Simulation summary

Ba5Nd6O5(BO3)6 (space group R3m)
functional: r²SCAN
remark: 4f moments left out
net spin moment: 0.00 μB per atom

AgCuI<sub>2</sub> (space group P4/nmm)
functional: optB86b-vdW
net spin moment: 0.00 μB per atom